First-principles data

Task: estimate the DFT-PBEsol result for SnSiC [Imm2].
Answer: frequency of the lowest Γ-point optical mode (negative values denote imaginary frequencies) 85.10 cm-1

Q: What does DFT-r2SCAN give for Rb3ScBr6 [R-3]?
A: The frequency of the lowest Γ-point optical mode (negative values denote imaginary frequencies) is 33.60 cm-1, the average ε_∞ is 2.736, the orientationally averaged refractive index in the long-wavelength limit is 1.654 and the birefringence n_∥ − n_⊥ relative to the optic axis is 0.017.